DFT results

SOGGA predicts that tetragonal Nb6ON5 (I4/mmm) has a volume per atom of 12 A^3/atom. MACE-MPA-0+D3(BJ) (machine-learned potential) predicts that triclinic Hg4Cd2Se3S3 (P1) has a volume per atom of 28 A^3/atom. r2SCAN gives orthorhombic MoV3Ge8 (Immm) a volume per atom of 15 A^3/atom. r²SCAN+SOC gives orthorhombic RhAg2Sc3Ge3 (Amm2) a volume per atom of 18 A^3/atom. HSE06 gives monoclinic ordered Hf0.5Ti0.5Zr4In (C2/m) a volume per atom of 22 A^3/atom. PBEsol gives monoclinic Ti2Ga2O7 (P21/c) a volume per atom of 12 A^3/atom. vdW-DF2 gives tetragonal Pt4Rh (I4/m) a volume per atom of 17 A^3/atom. PBEsol predicts that orthorhombic PbMg2Se2Te (Cmc21) has a volume per atom of 31 A^3/atom. PBEsol predicts that monoclinic IrPtGeSi3 (Cm) has a volume per atom of 16 A^3/atom. r²SCAN+D3(BJ) gives Mo3S2Se4 (Cm) a volume per atom of 20 A^3/atom. r²SCAN+D3(BJ) predicts that monoclinic Hf6Te7Se5 (Pm) has a volume per atom of 29 A^3/atom. PET-MAD-S 1.6+D3(BJ) (machine-learned potential) predicts that tetragonal germanium ditelluride (P41212) has a volume per atom of 33 A^3/atom. SevenNet-0 (machine-learned potential) predicts that tetragonal triiron aluminide (I4/mmm) has a volume per atom of 12 A^3/atom. PBEsol+D3 predicts that rhombohedral Na2TeI6 (R-3) has a volume per atom of 36 A^3/atom. HSE06 gives Fr2Tl3I5 (C2/m) a volume per atom of 53 A^3/atom. HSE06 gives triclinic ZnLi2SiSeSTe2 (P1) a volume per atom of 24 A^3/atom.